Calculations on the (10-10) surface of RuCo (P-3m1) (4.6 Å film) with DFT (PBE) yield a total magnetic moment per atom of 0.9 μ_B/atom.
Calculations on a neutral Ga vacancy (site 2 of 4) in Ga2AlN3 (P3m1) (48-atom cell) with DFT (PBEsol) yield a M_tot per cell of 2.996 μB and a maximum local spin moment of 0.464 μB.
With PBE0@PBE, we obtain for a sheet of BN (P-6m2) (3 layers) an ionization energy of 7.0 eV.
With DFT (PBE), we obtain for the (010) surface of Ni2CuAl3 (Cmmm) (6.1 Å film) a mean density of states in a window of roughly ±0.2 eV centred on EF of 0.479 states/eV per atom.
With PET-MAD-S 1.6 (machine-learned potential), we obtain for a (110)-oriented surface of Pt-Ag-Cu compound PtAgCu2 (Pmm2) (d_slab = 6.6 Å) a γ_surf of 1.3 J/m².
Calculations on chalcopyrite magnesium germanium diphosphide with r2SCAN meta-GGA yield a mean atomic volume of 22 Å³/atom.
Calculations on the neutral point defect H(i) in indium gallium aluminum phosphide In4GaAlP6 (P1) (36-atom host supercell, chemical potentials taken from the elemental phases) with DFT (PBEsol) (remark: doubtful) yield a formation energy of 1.4 eV.
Calculations on the neutral point defect V(Si) (site 7 of 7) in Si7C3 (Cm) (30-atom supercell) with GFN1-xTB (tight binding) (remark: doubtful: it relaxed to a cell whose proportions differ from the given one's by over 8%) yield a mean density of states in a window of roughly ±0.4 eV centred on EF of 0.143 states/eV per atom.
Calculations on an ultrathin sheet of rhombohedral tungsten(IV) sulfide (1 monolayer) with r2SCAN+rVV10 yield an electron affinity χ of 3.8 eV.
With SevenNet-0 (machine-learned potential), we obtain for Li2AgAuO2 (Fmmm) a Hill shear modulus of 18.99 GPa, an aggregate Young's modulus Y (VRH) of 51.03 GPa, a Poisson's ratio (Hill) of 0.344, a polycrystalline P-wave velocity of 3.370 km s⁻¹, an isotropic aggregate VS of 1.645 km s⁻¹ and a Debye temperature derived from elastic moduli of 229.2 K.
With DFT (PBEsol), we obtain for the (10-11) surface of BaCd2Sb2 (P-3m1) (7.5 Å film) (remark: doubtful: it includes the strain energy of another functional's geometry) a γ_surf of 0.4 J/m².
With DFT (PBE), we obtain for the cubic boron monoarsenide(110) surface (F-43m) (d_slab = 20.4 Å) a γ_surf of 1.5 J/m².
Calculations on the (11-20) surface of RbKGeF6 (P3m1) (8.8 Å film) with DFT (PBE) yield an average nearest-neighbor distance ⟨dNN⟩ of 2.035 Å, a slab thickness d between the centres of the outermost atoms of 8.420 Å and a shortest nearest-neighbor distance of 1.787 Å.
Calculations on the neutral point defect V(Y) (site 1 of 2) in scandium yttrium aluminum nitride Sc2Y2AlN5 (R3m) (30-atom host supercell, chemical potentials taken from the elemental phases) with MACE-MPA-0+D3(BJ) (machine-learned potential) yield a formation energy of 7.4 eV.
Calculations on the (11-20) surface of PdPtSbBi (P3m1) (4.2 Å film) with MACE-MPA-0 (machine-learned potential) yield a γ_surf of 0.5 J/m².
Calculations on LiBS2 (I-42d) with DFT (PBEsol) yield an enthalpy of formation of -0.8 eV atom⁻¹.
Calculations on Mg2CdHg2S5 (I-4m2) with SevenNet-l3i5+D3(BJ) (machine-learned potential) yield an enthalpy of formation of -0.8 eV atom⁻¹.
With HSE06@PBE, we obtain for the (11-20) surface of B2AsSb (R3m) (8.9 Å film) an electron affinity χ of 4.2 eV.
With HSE03, we obtain for the thallium bismuth ditelluride(10-10) surface (R-3m) (d_slab = 4.0 Å) a computed bandgap of 0.0 eV.
Calculations on a neutral Re-on-Sn antisite (site 1 of 2) in MoReSn2S8 (Pmm2) (24-atom cell) with rev-vdW-DF2 yield a mean density of states in a window of roughly ±0.4 eV centred on EF of 0.305 states/eV per atom.
With PET-OMAD-S (machine-learned potential), we obtain for Zr2Si2SeS (P4mm) a mean atomic volume of 17 Å³/atom.
With PBE+D3(BJ), we obtain for Zn4SiGe3N8 (P1) a CBM effective mass of 0.21 m₀.
With AM05, we obtain for the point defect C(N) (site 10 of 16) in Si5Ge7N16 (P1) (1 of 16 replaced) a computed largest energy gap near the Fermi level of 2.145 eV and a computed highest occupied to lowest unoccupied eigenvalue gap of 0.708 eV.
With DFT (PBE), we obtain for a neutral Ge vacancy (next to 4 Ge) in GeSi2 (P3m1) (36-atom cell, Ge-rich) (remark: doubtful: it includes the strain energy of another functional's geometry) a formation energy of 1.4 eV.
Calculations on the point defect Pb(In) in indium(II) telluride (P6_3/mmc) (doped at 1 in 16, biaxially strained by -1.2% in the (0001) plane) with LAK (remark: doubtful: it includes the strain energy of another functional's geometry) yield a substitution energy of 1.2 eV.
With vdW-DF-cx, we obtain for a sheet of Hf3TaS3Se5 (Pm) (2 layers) a work function of 5.2 eV.
With r2SCAN meta-GGA, we obtain for the point defect W(Nb) (next to 6 C) in Nb4C3N (P-6m2) (12.5% W-doped) a lattice parameter a of 6.022 Å, a cell length c of 2.859 Å, a mean dopant-site bond length (CN = 6) of 2.222 Å and a relative change in mean atomic volume of -1.399 %.
Calculations on the PbSnSSe(11-20) surface (R3m) (d_slab = 8.4 Å) with revTPSS yield an electron affinity χ of 3.5 eV.
With DFT-LDA, we obtain for the GeSiO4(010) surface (Cmmm) (d_slab = 12.3 Å) an ionization energy of 8.0 eV.
Calculations on Al3InP3As (Amm2) with MACE-MPA-0 (machine-learned potential) yield an enthalpy of formation of -0.5 eV atom⁻¹.
Calculations on the point defect S(N) in zirconium nitride Zr2N (P4_2/mnm) (1 of 8 replaced) with MACE-MPA-0 (machine-learned potential) yield a substitution energy of 1.5 eV.
Calculations on the neutral point defect Zn(i) in zinc tin diarsenide (P3m1) (36-atom supercell) with DFT-LDA yield a M_tot per cell of 0.000 μB and a maximum local spin moment of 0.000 μB.